Simulation summary

## otherwise H-covered Si(001)-2×1, gain peak (mostly the symmetric Si-H stretch of SiH3 bonded to Ge) in the infrared difference spectrum (after less before, reacting groups only, field normal to the surface, 20 cm-1 line width) of the step SiH4(g) → SiH3* + H* (at the two atoms of one dimer (bare Si and bare Ge)), 2.4 nm² cell
r2SCAN+rVV10 results
remark: not checked against measurements; this method's intensities are noisy on Si and Ge, and weak ones by twofold or more; the product may have lower forms
IR intensity gain per cell, expressed as a single line of equal peak height: 29 km/mol